{"compound": "RhV8", "space_group": "I4/mmm", "system": "neutral antisite Rh on the vanadium sublattice (next to 8 V), 27-atom cell, Rh-rich growth conditions", "method": "DFT-r2SCAN", "formation energy [eV]": -1.62}
{"compound": "Ga2PtRu", "space_group": "P4/mmm", "system": "neutral antisite Ga on the Ru sublattice, vs. pure elements, 32 atoms/cell", "method": "DFT (LDA)", "remark": "doubtful: it includes the strain energy of another functional's geometry", "formation energy [eV]": 1.81}
{"compound": "Zr5Sc3N8", "space_group": "R-3m", "system": "neutral vacant Zr site (site 2 of 3), vs. pure elements, 32 atoms/cell", "method": "DFT-r2SCAN", "formation energy [eV]": 3.72}
{"compound": "Cd5S4Se", "space_group": "R-3m", "system": "neutral antisite Se on the Cd sublattice (site 3 of 3), vs. pure elements, 30 atoms/cell", "method": "DFT-PBEsol", "formation energy [eV]": 1.71}
{"compound": "Tl2CuAgCl6", "space_group": "I4/mmm", "system": "neutral antisite Tl on the Cl sublattice (site 2 of 2), vs. pure elements, 30 atoms/cell", "method": "BLYP", "remark": "doubtful: it includes the strain energy of another functional's geometry", "formation energy [eV]": 0.21}
{"compound": "BiIr2Ca5", "space_group": "Fmmm", "system": "neutral vacant Ir site, vs. pure elements, 32 atoms/cell", "method": "DFT-PBEsol", "formation energy [eV]": 0.78}
{"compound": "In9Sc2Ca", "space_group": "P4/mmm", "system": "neutral Ca self-interstitial, vs. pure elements, 24 atoms/cell", "method": "DFT (LDA)", "remark": "doubtful: it includes the strain energy of another functional's geometry", "formation energy [eV]": 0.94}
{"compound": "ZrHf3C2S2", "space_group": "P3m1", "system": "neutral antisite S on the C sublattice (next to 3 Hf and 3 Zr), vs. pure elements, 32 atoms/cell", "method": "AM05", "remark": "doubtful: it includes the strain energy of another functional's geometry", "formation energy [eV]": 0.33}
{"compound": "TiFe4In", "space_group": "F-43m", "system": "neutral Fe-on-Ti antisite, 24-atom cell, from the pure elements", "method": "PET-OMat-S (machine-learned potential)", "formation energy [eV]": 1.78}
{"compound": "AlTi", "space_group": "P3m1", "system": "neutral Al self-interstitial, 40-atom cell, Al-rich growth conditions", "method": "PET-MAD-S 1.6 (machine-learned potential)", "remark": "doubtful: a label or description may not fit the structure that was computed", "formation energy [eV]": 2.50}
{"compound": "Ti2Hf4CN5", "space_group": "P3m1", "system": "neutral vacant Hf site (site 4 of 4), vs. pure elements, 48 atoms/cell", "method": "DFT-HSE06", "remark": "doubtful: it includes the strain energy of another functional's geometry", "formation energy [eV]": 5.33}
{"compound": "RbKMgH4", "space_group": "I4mm", "system": "neutral K interstitial, 63-atom cell, from the pure elements", "method": "GAM", "formation energy [eV]": 3.30}